| Formula | Symmetry | Method | Result |
|---|---|---|---|
| Ge1 Mg1 Ru1 | #107 | DFT (r2SCAN) | unscreened Drude plasma frequency ħω_p 1.56 eV; smallest eigenvalue of the unscreened plasma frequency tensor 1.43 eV; lowest-energy plasmon 18.15 eV; onset of interband transitions 0.95 eV; solar absorptance α_s (opaque) 51 %; visible light transmission (VLT) through a 10 nm film 20 % |
| Bi2 Mg1 O6 Rh1 | #14 | DFT (r2SCAN) | site-projected magnetic moment of Rh 0.38 μB |
| Sc3AgC | R-3c | DFT (r2SCAN) | occupation n_3d per Sc atom 1.8; band center ε_3d − E_F of occupied Sc states -1.76 eV; occupation n_4d per Ag atom 9.7; band center ε_4d − E_F of occupied Ag states -5.05 eV; occupation n_2p per C atom 3.6; band center ε_2p − E_F of occupied C states -2.38 eV |
| Ag3 As2 O8 | #2 | hybrid DFT (HSE06) | calculated E_g 0.00 eV |
| Al5 Cu4 Ni1 | #12 | DFT (r2SCAN) | density of states at the Fermi level 0.23 per eV per atom |
| Au14 In1 Ni1 | #38 | DFT (r2SCAN) | occupation n_3d per Ni atom 8.9; band center ε_3d − E_F of occupied Ni states -1.00 eV; occupation n_5d per Au atom 9.8; band center ε_5d − E_F of occupied Au states -4.45 eV; occupation n_5s per In atom 1.3; band center ε_5s − E_F of occupied In states -6.38 eV |
| europium | #67 | DFT (r2SCAN) | density of states at the Fermi level 0.62 per eV per atom |
| Fr2TlZrOF5 | I4mm | DFT (r2SCAN) | effective mass of electrons in the (001) plane 0.83 m0; electron effective mass along c 0.84 m0 |
| Be1 Te2 Zn1 | #160 | r²SCAN+rVV10 | calculated rate of change of the minimum vertical gap with the natural logarithm of volume -3.20 eV; inverse volume compressibility 55.9 GPa |
| Ga1 Y1 | #221 | DFT (r2SCAN) | shortest Y–Ga bond length 3.09 Å |
| Cs2KCmF6 | #2 | DFT (r2SCAN) | mean Bader basin volume V_Bader of Cs 37.2 Å3; mean Bader basin volume V_Bader of K 18.9 Å3; ⟨V_Bader⟩(Cm) 17.5 Å3; mean Bader basin volume V_Bader of F 18.2 Å3 |
| Ca15 Ir4 Ni1 O24 | #3 | r²SCAN+U | C46 15.1 GPa |
| Ru3Se8 | R-3 | DFT (r2SCAN) | modulus of rigidity (G) 64.6 GPa; modulus of elasticity 155 GPa; Poisson's ratio 0.20; D_calc 7.13 g/cm³; inverse volume compressibility 86.7 GPa; universal anisotropy 0.59 |
| Hf2 N2 O1 | #1 | r²SCAN shifted to the HSE06 gap | refractive index in the long-wavelength limit 2.47; ion-clamped dielectric constant 6.12; refractive index at 589 nm 2.57; Δn(λ → ∞) 0.018; birefringence at 589 nm 0.021; Abbe's number 21 |
| sodium bismuthide | #225 | r²SCAN+rVV10 | C11 26.8 GPa; C12 19.7 GPa; C44 26.4 GPa |
| TlCdCl3 | Pnma | r²SCAN+rVV10 | occupation n_6s per Tl atom 1.9; centroid of the occupied Tl 6s PDOS (E_VBM = 0) -3.05 eV; occupation n_6p per Tl atom 0.8; occupation n_4d per Cd atom 10; centroid of the occupied Cd 4d PDOS (E_VBM = 0) -7.31 eV; occupation n_3p per Cl atom 5.6 |
| La3Y2In3 | Immm | DFT (r2SCAN) | density of states at the Fermi level 1.15 per eV per atom |
| Au3 Ir1 Y4 | #123 | DFT (r2SCAN) | interband contribution to ε_2 at 0.5 eV 72; interband contribution to ε_2 at 0.75 eV 31; interband contribution to ε_2 at 1 eV 17; interband contribution to ε_2 at 1.25 eV 11; interband contribution to ε_2 at 1.5 eV 6.0; interband contribution to ε_2 at 2 eV 6.5 |
| Li2CePrO2Se2 | P4mm | DFT (r2SCAN) | average volume per atom 18.6 A^3/atom |
| Ti3CoN | Cmcm | DFT (r2SCAN) | ρλ along the worst axis 35.2 ×10⁻¹⁶ Ω m² |
| As2 Eu4 O1 | #139 | r²SCAN+rVV10 | net magnetization 1.86 T; spin polarization at E_F 97 % |
| Ba3Sn2P4 | P21/c | r²SCAN+rVV10 shifted to the HSE06 gap | refractive index in the long-wavelength limit 3.00; ion-clamped dielectric constant 8.99; refractive index at 589 nm 3.79; Δn(λ → ∞) 0.145; birefringence at 589 nm 0.342; absorption threshold for vertical transitions at α = 1 μm⁻¹ 1.72 eV |
| Ba6BiSb2P | P21/c | r²SCAN+rVV10 | C46 -0.7 GPa |
| Er1 Ga1 Ni1 | #62 | DFT (r2SCAN) | modulus of rigidity (G) 31.2 GPa; modulus of elasticity 85.1 GPa; Poisson's ratio 0.36; D_calc 9.51 g/cm³; inverse volume compressibility 104 GPa; universal anisotropy 1.4 |